Simulation summary

transition-state theory with Eckart tunneling on PW6B95-D3(BJ)//ωB97X-D3(BJ) gives the gas-phase ligand exchange InCl3 + SiH2I2 → InCl2I + SiH2ClI (remark: not checked against measurements) a log10 k at 100 °C (high-pressure limit, k in cm³ molecule⁻¹ s⁻¹) of -17.6, a log10 k at 200 °C (high-pressure limit, k in cm³ molecule⁻¹ s⁻¹) of -17.1, a log10 k at 300 °C (high-pressure limit, k in cm³ molecule⁻¹ s⁻¹) of -16.7 and a log10 k at 400 °C (high-pressure limit, k in cm³ molecule⁻¹ s⁻¹) of -16.4.
r²SCAN gives an O atom (bonded to 1 In and 3 Zn; 3.84 Å from the defect) at interstitial H (charge -1; as a hydroxyl; nearest metals Zn at 2.4 Å, Zn at 2.4 Å, Zn at 2.4 Å, Zn at 2.4 Å and In at 2.5 Å) in amorphous In-Zn oxide (In:Zn = 1:2) (remark: not checked against measurements; a learned potential made the glass; it may ionize in a larger cell; metals trap two of the electrons, and in HSE06 such forms are almost never as stable as charge +1; without the cell's charged background, about 0.2 eV higher per unit of positive charge; with the core hole its sign may differ) an O 1s binding energy shift in the initial-state approximation, relative to the O mean in the pristine film of 0.28 eV and an initial-state O 1s core-level shift (CLS) from the same atom's binding energy in the pristine structure of -0.14 eV.
RPBE on rescaled r2SCAN geometries predicts that a suspended (111)-oriented film, 1.16 nm in thickness, of TaC (Fm-3m, #225) (conduction along [10-1] at 300 K, 9 layers of atoms, each face ending in tantalum) (remark: not checked against measurements) has a width-normalised ballistic conductance for a chemical potential shift of -0.2 eV of 7.47 G₀/nm, a width-normalised ballistic conductance for a chemical potential shift of -0.1 eV of 5.64 G₀/nm, a width-normalised ballistic conductance for a chemical potential shift of +0.1 eV of 8.24 G₀/nm and a width-normalised ballistic conductance for a chemical potential shift of +0.2 eV of 9.42 G₀/nm.
TASK gives a Si vacancy near the interface of HfO2/SiO2 on Si0.75Ge0.25(001) strained to Si (3.1 Å into the Si0.75Ge0.25 from interface 4, the lower (001) face of Si0.75Ge0.25 against SiO2, at a site bonded to 2 Ge + 2 Si) (remark: one site in one model; a nearby site is lower; a lower state of another sort isn't counted; not converged with the cell's size; the same calculation in HSE06 missed its lab check) a 0/-1 trap level above the Si0.75Ge0.25 valence band edge of 0.14 eV.